Calculated properties

| Crystal | Symmetry | Functional | Result |
|---|---|---|---|
| Tc2NiLiO8 | P-3m1, trigonal | HSE | size of the largest magnetic moment inside any nickel atomic sphere 1.67 Bohr magnetons; size of the largest magnetic moment inside any technetium atomic sphere 0.21 Bohr magnetons |
| MnSeO4·5H2O | P-1, triclinic | HSE | size of the largest magnetic moment inside any manganese atomic sphere 4.28 Bohr magnetons |
| SrAgC2O6 | C2/c, monoclinic | HSE | size of the largest magnetic moment inside any silver atomic sphere 0.41 Bohr magnetons |
| IrNiSr2O6 | P1, triclinic | HSE | size of the largest magnetic moment inside any nickel atomic sphere 1.71 Bohr magnetons; size of the largest magnetic moment inside any iridium atomic sphere 1.22 Bohr magnetons; size of the largest magnetic moment inside any oxygen atomic sphere 0.20 Bohr magnetons |
| UK3Rb2S6 | C2/m, monoclinic | HSE | size of the largest magnetic moment inside any uranium atomic sphere 0.27 Bohr magnetons; size of the largest magnetic moment inside any sulfur atomic sphere 0.24 Bohr magnetons |
| AuLi2Rb3F9 | P-3m1, trigonal | HSE | size of the largest magnetic moment inside any gold atomic sphere 0.41 Bohr magnetons; size of the largest magnetic moment inside any fluorine atomic sphere 0.14 Bohr magnetons |
| Cr2Ra2FrF11 | I4/mmm, tetragonal | HSE | size of the largest magnetic moment inside any chromium atomic sphere 2.42 Bohr magnetons |
| FeCr3P6O24 | P1, triclinic | HSE | size of the largest magnetic moment inside any iron atomic sphere 3.97 Bohr magnetons; size of the largest magnetic moment inside any chromium atomic sphere 1.69 Bohr magnetons; size of the largest magnetic moment inside any oxygen atomic sphere 0.22 Bohr magnetons |
| Cu3In2P4O16 | P21/c, monoclinic | HSE | size of the largest magnetic moment inside any copper atomic sphere 0.78 Bohr magnetons |
| vanadium(IV) oxide | C2/c, monoclinic | HSE | size of the largest magnetic moment inside any vanadium atomic sphere 1.51 Bohr magnetons |
| Fr2Cu3ZrF12 | R-3m | HSE | size of the largest magnetic moment inside any copper atomic sphere 0.82 Bohr magnetons |
| Ni9Zn2O13 | C2/m, monoclinic | HSE | size of the largest magnetic moment inside any nickel atomic sphere 1.70 Bohr magnetons; size of the largest magnetic moment inside any oxygen atomic sphere 0.34 Bohr magnetons |